Computed values

Formula, Symmetry, Case, Theory, Remark, Result, measured
15R-ZnS, -, "biaxial ε∥ = +0.8%, (0001) plane", Stillinger-Weber (force field), -, energy relative to the unstrained structure 0.707 meV per atom; mean biaxial stress (tension positive) 0.724 GPa, -
Mn3PdPt2Ni6, C2/m, -, AM05, doubtful: it includes the strain energy of another functional's geometry, ΔEf -0.15 eV/atom, -
MoNi2, Fd-3m, -, EAM (force field), -, Voigt–Reuss–Hill shear modulus 68.69 GPa; E_VRH 179.8 GPa; elastic modulus C11 231.3 GPa; elastic modulus C12 119.6 GPa; elastic modulus C44 78.90 GPa; Voigt-Reuss-Hill Poisson ratio ν_VRH 0.309, -
PdPt7Si4, I-42m, -, PET-OMat-S (machine-learned potential), -, cell volume per atom 15.7 Å³ per atom, -
CuHg2InSe4, I-42m, -, BLYP+D3(BJ), -, ΔEf -0.30 eV/atom, -
TiMoN2, Pnnm, -, HSE06, doubtful: it includes the strain energy of another functional's geometry, ΔEf -1.00 eV/atom, -
MgAg2In, Fm-3m, -, HISS, -, computed bandgap energy 0.00 eV, -
NaAgAl2S2Te2, C2, -, PET-OMAD-S (machine-learned potential), -, ΔEf -0.69 eV/atom, -
CuC2NH2Br, P-1, -, r2SCAN+D4, -, computed lowest direct band-gap energy E_dir 1.288 eV, -
SrCaIr4Ge4, Cmmm, +0.5% biaxial strain in the (001) plane, BEEF-vdW, -, DOS near EF (about ±0.2 eV) 0.280 states/eV per atom; energy relative to the unstrained structure 0.542 meV per atom; mean biaxial stress (tension positive) 1.069 GPa, -
Ti2ZnAl3, Cmmm, -, MS-B86bl, -, computed bandgap energy 0.00 eV, -
RbLi2Bi, R3m, -, HSE06, doubtful, computed bandgap energy 0.46 eV, -
Cs2KIrH6, Fm-3m, -, vdW-DF2, -, electron effective mass 0.72 mₑ, -
InAlBSb3, Pmn2_1, -, r2SCAN, -, crystallographic density Dx 5.327 g/cm³; mean nearest-neighbour distance 2.487 angstrom; a-axis lattice constant 4.206 angstrom; b-axis length 12.89 angstrom; c 5.954 angstrom; average distance from the Sb site to its first coordination shell 2.531 angstrom, -
Ga2Al2N3P, Pmm2, -, PET-OMAD-S (machine-learned potential), -, Debye temperature ΘD from the average sound velocity 579.8 K, -
ScCuOTe, P4/nmm, -, LDA, -, lowest q = 0 optical phonon frequency ν_opt (minus sign if imaginary) 65.17 cm⁻¹, -
Ir6Ge2Si, P-6, -, HSE06, -, cell volume per atom 14.4 Å³ per atom, -
RbHgScF6, P312, -, r2SCAN, -, lowest q = 0 optical phonon frequency ν_opt (minus sign if imaginary) 41.10 cm⁻¹; mean high-frequency relative permittivity 2.141; polarization-averaged long-wavelength refractive index 1.463; ne − no -0.104, -
ZnHgGe2O6, R3, -, mBJ, -, electron effective mass 0.26 mₑ, -
Mg2SiGeP3Bi, P1, -, PET-OMat-S (machine-learned potential), -, Voigt–Reuss–Hill shear modulus 25.48 GPa; E_VRH 65.99 GPa; highest zone-center phonon frequency of the computed cell 433.8 cm⁻¹; Voigt-Reuss-Hill Poisson ratio ν_VRH 0.295; longitudinal sound velocity vl (polycrystalline) 4.781 km/s; S-wave velocity of the polycrystalline material 2.577 km/s, -
AgCuHgSiSe4, I-4, -, BEEF-vdW, -, cell volume per atom 25.6 Å³ per atom, -
Cd3Ag, Cmmm, -, HISS, without LO-TO splitting, highest phonon wavenumber at q = 0 (without LO–TO splitting) 150 cm⁻¹, -
BaYAg4, C2/m, -, r2SCAN, -, cell volume per atom 25.7 Å³ per atom, -
Mo2IrNi, Pmm2, -, PBEsol, -, Voigt-Reuss-Hill Poisson ratio ν_VRH 0.294; longitudinal sound velocity vl (polycrystalline) 6.070 km/s; S-wave velocity of the polycrystalline material 3.278 km/s; Debye temperature ΘD from the average sound velocity 454.9 K, -
ordered HfTa1.5Nb0.5C2, C2, -, r2SCAN, -, cell volume per atom 13.7 Å³ per atom, -
LaB2C2, I4/mcm, cell parameters taken from YB2C2, PBEsol, -, phonon-limited basal-plane resistivity at 300 K 9.546 μΩ-cm; phonon resistivity ρph parallel to c at T = 300 K 13.43 μΩ-cm; electron-phonon coupling strength λ 0.332; electron mean free path λ (300 K) 15.65 nm, -
MoCo2, Cmcm, P = 10 GPa, PBEsol, -, cell volume per atom 11.3 Å³ per atom, -
Cs3Rb2AuSb2, R-3m, -, HSE06, -, computed bandgap energy 1.55 eV, -
K4AuCl3, Pm-3m, -, HSE06, -, cell volume per atom 34.0 Å³ per atom, -
B20 PtAl, -, "biaxial ε∥ = +1.6%, (111) plane", r2SCAN, without LO-TO splitting, highest phonon wavenumber at q = 0 (without LO–TO splitting) 336 cm⁻¹, -
LaThN2I, P21/m, at 3 GPa, HSE06, -, longest La bond length in the first coordination shell 2.481 angstrom; relative change in volume ΔV/V0 -5.797 %, -
YNbO4, I4_1/amd, "+1.5% shear, axes [100] and [001]", r2SCAN, without LO-TO splitting, highest phonon wavenumber at q = 0 (without LO–TO splitting) 908 cm⁻¹, "unstrained YNbO4 (M fergusonite (monoclinic), C2/c): highest zone-centre phonon 832 cm⁻¹ (Raman-active modes only, Raman spectroscopy)"